Task: estimate the MACE-MPA-0 (machine-learned potential) result for a neutral vacancy on the niobium sublattice (4-fold site) in Nb2TiMgO8 [C2] (24 atoms per supercell, pure elements as reference).
Answer: energy of formation 11.5 eV

Task: estimate the PBEsol result for Rh3W(100) surface [I4/mmm] (3.8 Å thick).
Answer: DOS near EF (about ±0.2 eV) 1.333 states/eV per atom

Q: What does N12 give for Zn2Ni2NbTi(11-20) surface [P-3m1] (8.5 Å thick) (remark: doubtful: it includes the strain energy of another functional's geometry)?
A: The surface energy per unit area is 2.3 J m-2.

Task: estimate the r2SCAN+SOC result for Pt2Cu [I4/mmm].
Answer: DOS near EF (about ±0.2 eV) 0.956 states/eV per atom and average vF 3.732 10⁵ m/s

Task: estimate the r2SCAN+SOC result for a neutral La vacancy in LaZrTaN3 [P21/m] (24-atom cell, from the pure elements) (remark: doubtful: it includes the strain energy of another functional's geometry).
Answer: energy of formation 3.6 eV

Q: What does AM05 give for GaAuZr(11-20) surface [P63mc] (6.5 Å thick)?
A: The work function Φ is 4.3 eV.

Q: What does HSE06 give for a neutral As-on-Sb antisite (site 1 of 4) in In8P3AsSb4 [Pm] (32-atom cell)?
A: The calculated HOMO-LUMO gap is 0.016 eV.

Q: What does LDA give for the (11-20) surface of GaBNP [P3m1] (9.5 Å film) (remark: doubtful: it includes the strain energy of another functional's geometry)?
A: The surface energy per unit area is 1.3 J m-2.